DFT results

[HSE] aluminium nitride, gallium on the aluminum site adjacent to yttrium on the aluminum site (Ga(Al)–Y(Al)), charge +1, spin 1/2, about C1 symmetry, nucleus: N with 3 Al at 1.88 to 1.90 Å and 1 Ga at 1.90 Å, 2.85 Å from the atom with the most spin: ¹⁴N isotropic hyperfine coupling constant = 2.88 MHz, dipolar hyperfine coupling T of ¹⁴N (A∥ = A_iso + 2T) = 4.21 MHz, e²Qq/h (¹⁴N) = 1.42 MHz, electric field gradient asymmetry parameter = 0.07, N↑ − N↓ in the atom's Voronoi cell = 0.075 electrons, s contribution to the site's PAW-sphere spin magnetisation = 0.002 electrons
[GGA-PBEsol] vanadium aluminium carbide [P63/mmc, No. 194], MAX phase, shear system (10-10)[-12-10], all other stress components held at zero (remark: not checked against measurements): engineering shear strain at peak shear stress = 24.5 %
[r²SCAN] amorphous GaZnO_x (Ga/Zn = 1/2), Zn atom (with a share of the trapped electrons; neighbours O at 2.00, 2.01 and 2.03 Å; nearest metal Zn at 2.53 Å; 4.54 Å from the defect) at interstitial H (charge -1; as a hydroxyl; nearest metals Zn at 2.4 Å, Ga at 2.6 Å, Zn at 2.6 Å, Ga at 2.6 Å and Zn at 3.0 Å) (remark: not checked against measurements; a learned potential made the glass; metals trap two of the electrons, and in HSE06 such forms are almost never as stable as charge +1; without the cell's charged background, about 0.2 eV higher per unit of positive charge; with the core hole its sign may differ): Zn 1s XPS binding energy shift (initial-state approximation) referenced to the mean of all Zn sites in the defect-free film = 0.23 eV, change in the atom's initial-state Zn 1s binding energy on introducing the defect = 0.20 eV
[HSE] Al7BN8 [Cm], interstitial Co, an ordered alloy (remark: a lower state may be missing; less sure for a partly filled d or f shell; a charge may not be stable; the host's gap may be too narrow; this method missed its lab check): E(3+/2+) - E_VBM = 0.26 eV, E_CBM - E(3+/2+) = 4.79 eV
[HSE] theta-Al2O3 [C2/m], Hf on Al's site next to N on O's site, in its lowest form at each charge (remark: not checked against measurements): lowest principal value of the force dipole tensor at defect charge q = 0 (positive when it dilates the crystal) = 14.3 eV, middle principal value of the elastic dipole tensor P_ij at q = 0 (positive = expands the crystal) = 17.1 eV, largest principal value of the elastic dipole tensor in charge state 0 (positive for lattice expansion) = 18.0 eV
[r²SCAN] amorphous 1:3:6 indium-gallium-zinc oxide, O atom (bonded to 1 Ga and 3 Zn; 2.83 Å from the defect) at an O vacancy (charge +2; the missing O was bonded to 1 Ga and 2 Zn; nearest metals Zn at 2.3 Å, Zn at 2.4 Å, Ga at 2.5 Å, Zn at 2.9 Å and Ga at 3.0 Å) (remark: not checked against measurements; a learned potential made the glass; without the cell's charged background, about 0.2 eV higher per unit of positive charge; with the core hole its sign may differ): O 1s XPS binding energy shift (initial-state approximation) referenced to the mean of all O sites in the defect-free film = 0.26 eV, change in the atom's initial-state O 1s binding energy on introducing the defect = 0.43 eV
[HSE] HfO2 [Pca21], Mg on Hf's site next to Y on Hf's site, in its lowest form at each charge (remark: not checked against measurements): relaxation volume in charge state 0 = 7.7 Å^3
[r²SCAN] amorphous 1:3:2 indium-gallium-zinc oxide, In atom (bonded to 6 O; 3.99 Å from the defect) at interstitial H (charge -1; as H on metal; nearest metals Zn at 1.7 Å, Zn at 1.7 Å, Ga at 2.6 Å, Ga at 3.0 Å and Zn at 3.6 Å) (remark: not checked against measurements; a learned potential made the glass; usually not the lowest form at this charge; without the cell's charged background, about 0.2 eV higher per unit of positive charge; with the core hole its sign may differ): In 1s XPS binding energy shift (initial-state approximation) referenced to the mean of all In sites in the defect-free film = 0.28 eV, change in the atom's initial-state In 1s binding energy on introducing the defect = 0.05 eV